Simulation summary

Dy7Co4InGe12 in P4/m, tetragonal / r2SCAN / unsigned quadrupole coupling constant (QCC) of In: 200 MHz / max. NQR freq. (In): 33.3 MHz
InNbO3 in R-3, rhombohedral / r2SCAN / unsigned quadrupole coupling constant (QCC) of Nb: 30.7 MHz / max. NQR freq. (Nb): 5.12 MHz / oxygen electric field gradient (Vzz): 2.59 ×10²¹ V/m² / EFG asymmetry parameter η at the O site: 0.34 / unsigned quadrupole coupling constant (QCC) of O: 1.60 MHz / max. NQR freq. (O): 0.471 MHz
Cs2InI5 in I4mm, tetragonal / r2SCAN+rVV10 / unsigned quadrupole coupling constant (QCC) of In: 71.9 MHz / max. NQR freq. (In): 12.0 MHz
Sr2NiTeO6 in Fm-3m, cubic / r2SCAN+U / unsigned quadrupole coupling constant (QCC) of Ni: 0.331 MHz / max. NQR freq. (Ni): 0.166 MHz / tellurium electric field gradient (Vzz): 0.099 ×10²¹ V/m² / EFG asymmetry parameter η at the Te site: 0.00 / oxygen electric field gradient (Vzz): 12.0 ×10²¹ V/m² / EFG asymmetry parameter η at the O site: 0.00
NiRuZnAl in Pmmm, orthorhombic / r2SCAN / unsigned quadrupole coupling constant (QCC) of Ru: 29.6 MHz / max. NQR freq. (Ru): 8.40 MHz / zinc electric field gradient (Vzz): 3.65 ×10²¹ V/m² / EFG asymmetry parameter η at the Zn site: 0.54 / unsigned quadrupole coupling constant (QCC) of Zn: 10.8 MHz / max. NQR freq. (Zn): 3.07 MHz
CuHfSn2S5 in Cmc2_1, orthorhombic / r2SCAN / unsigned quadrupole coupling constant (QCC) of Hf: 349 MHz / max. NQR freq. (Hf): 74.7 MHz
TlAgMn2Br6 in C2/c, monoclinic / r2SCAN+U+rVV10 / unsigned quadrupole coupling constant (QCC) of Mn: 9.46 MHz / max. NQR freq. (Mn): 2.57 MHz
CaYGa2Al2 in P-3m1, trigonal / r2SCAN / unsigned quadrupole coupling constant (QCC) of Al: 4.44 MHz / max. NQR freq. (Al): 1.33 MHz
Sc3Ni2Ru in P4/mmm / r2SCAN / unsigned quadrupole coupling constant (QCC) of Ru: 49.7 MHz / max. NQR freq. (Ru): 14.9 MHz
CoNi in P-6m2 / r2SCAN / unsigned quadrupole coupling constant (QCC) of Ni: 3.19 MHz / max. NQR freq. (Ni): 1.60 MHz
spinel Li2NiGe3O8 / r2SCAN+U / unsigned quadrupole coupling constant (QCC) of Ni: 2.36 MHz / max. NQR freq. (Ni): 1.18 MHz / germanium electric field gradient (Vzz): -2.92 ×10²¹ V/m² / EFG asymmetry parameter η at the Ge site: 0.87 / unsigned quadrupole coupling constant (QCC) of Ge: 13.8 MHz / max. NQR freq. (Ge): 2.16 MHz
La3RuN in Pnma, orthorhombic / r2SCAN / unsigned quadrupole coupling constant (QCC) of N: 0.200 MHz / max. NQR freq. (N): 0.173 MHz